HSE06 hybrid DFT predicts that cubic WPdNi$_4$ (space group F$\bar{4}$3m, No. 216) (remark: without LO-TO splitting) has a highest phonon wavenumber at q = 0 (without LO–TO splitting) of 447 cm^-1.

MN15-L predicts that GaAl3N2Sb2 (space group Cmm2) has a mean density of states in a window of roughly ±0.2 eV centred on E$_F$ of 0.200 states/eV per atom.

r2SCAN+D3(BJ) predicts that W3MoS3Se5 (space group P3m1) (+2% biaxial strain in the (0001) plane, other dimensions held) (remark: without LO-TO splitting) has a highest phonon wavenumber at q = 0 (without LO–TO splitting) of 413 cm^-1.

MACE-MPA-0 (machine-learned potential) gives Nb2TiAu2 (space group I4/mmm) (remark: without LO-TO splitting) a highest phonon wavenumber at q = 0 (without LO–TO splitting) of 204 cm^-1.

GGA-PBEsol predicts that monoclinic Zn$_3$Ge$_3$P$_3$SbAs$_2$ (space group Cm, No. 8) has an enthalpy of formation of -0.1 eV per atom.

rVV10 gives rhombohedral Sn$_2$TiTe$_6$ (space group R$\bar{3}$, No. 148) (remark: doubtful: it relaxed to a cell whose proportions differ from the given one's by over 8%) an enthalpy of formation of -0.3 eV per atom.

TPSS gives tetragonal Rh$_3$Cu (space group P4/mmm, No. 123) a computed VBM–CBM gap of 0.0 eV.

GGA-PBEsol predicts that tetragonal BeZnSn$_2$N$_4$ (space group I$\bar{4}$, No. 82) has an effective mass of electrons of 0.09 m₀.

r2SCAN+rVV10 predicts that trigonal TiMo$_2$S$_4$Se$_2$ (space group P$\bar{3}$m1, No. 164) has a frequency of the lowest Γ-point optical mode (negative values denote imaginary frequencies) of 23.61 cm^-1.

PBEsol+D3(BJ) gives NaBO2 (space group I-42d) (on the lattice of AgBO2) a computed VBM–CBM gap of 5.4 eV.

GGA-PBEsol predicts that cubic La$_3$ZrO (space group Pm$\bar{3}$m, No. 221) (remark: without LO-TO splitting) has a highest phonon wavenumber at q = 0 (without LO–TO splitting) of 324 cm^-1.

PET-OMat-S+D3(BJ) (machine-learned potential) gives Y2H2ClI3 (space group P3m1) (remark: without LO-TO splitting) a highest phonon wavenumber at q = 0 (without LO–TO splitting) of 989 cm^-1.

PET-OMat-S (machine-learned potential) gives triclinic K$_2$Ca$_2$IBr$_5$ (space group P1, No. 1) a B$_0$ of 15 GPa.

HSE06 hybrid DFT gives triclinic Ca$_2$AsP$_7$ (space group P1, No. 1) a computed VBM–CBM gap of 1.0 eV.

r2SCAN meta-GGA predicts that PdNiP (space group P-62m) (on the lattice of FeNiP) has a mean density of states in a window of roughly ±0.2 eV centred on E$_F$ of 0.473 states/eV per atom.

HSE06 hybrid DFT predicts that rhombohedral InGa$_4$PAs$_4$ (space group R3m, No. 160) (-0.75% biaxial strain in the (0001) plane) has a strain perpendicular to the (0001) plane of 0.341 %.

GGA-PBEsol gives orthorhombic AuGa$_2$ (space group Ibam, No. 72) (remark: doubtful) a crystallographic density D$_x$ of 10.60 g/cc.

optB86b-vdW predicts that tetragonal MgPd$_5$P (space group P4/mmm, No. 123) has an enthalpy of formation of -0.6 eV per atom.

HISS gives In5GaS8 (space group I-4) (at 6 GPa) a computed VBM–CBM gap of 0.0 eV.

GGA-PBEsol predicts that tetragonal CsRbCd$_2$Bi$_2$ (space group P4mm, No. 99) (on the lattice of CsRbMg2Bi2) has a frequency of the lowest Γ-point optical mode (negative values denote imaginary frequencies) of 20.17 cm^-1.

GGA-PBEsol gives tetragonal CaCu$_3$Si (space group I4mm, No. 107) a volume per atom of 16 A^3/atom.

GGA-PBEsol gives tetragonal CaAuZn$_2$Sn (space group I4mm, No. 107) a frequency of the lowest Γ-point optical mode (negative values denote imaginary frequencies) of 46.37 cm^-1.

PBEsol+DMFT gives L12 FePd3 (space group Pm-3m) a max. long-lived d moment (PM state) of 3.014 Bohr magnetons and a largest instantaneous d-electron local moment of 3.118 Bohr magnetons.

r2SCAN meta-GGA predicts that triclinic Au$_2$Hg$_2$Sc$_2$TeS$_5$ (space group P1, No. 1) has a computed VBM–CBM gap of 1.7 eV.